Calculated properties

Task: estimate the r2SCAN+rVV10 result for the reaction O-SiMe(NMe2)2* + NH3 → O-SiMe(NH2)(NMe2)* + HNMe2 (co-reactant's ligand exchange; following O-H* + SiMe(NMe2)3 → O-SiMe(NMe2)2* + HNMe2; the grafted Si is bonded to one O of the surface) on α-cristobalite SiO₂(101) at a hydroxyl coverage of 4.9 nm⁻² (one OH per silanol Si) (cell area 1.63 nm²).
Answer: energy of the slab's highest occupied state with respect to vacuum after reaction and desorption of any gaseous byproduct -5.91 eV, E_LUMO − E_vac of the slab after reaction, with any gaseous byproduct removed -0.87 eV and reaction-induced change in the cell's outward surface dipole, with any gaseous byproduct removed, relative to the surface before the step 0.13 e Å